DFT results

AgCuAl6 (No. 65)
functional: PET-OMAD-S (machine-learned potential)
lowest optical phonon at the zone centre (negative if imaginary): 87.37 cm⁻¹

SrZn2Cl2F4 (No. 8)
functional: SevenNet-0+D3(BJ) (machine-learned potential)
remark: doubtful: the cell and its end members may not have kept one structure
energy of mixing from SrZn2F6 and SrZn2Cl6 in the C2/m structure: 14.49 meV/atom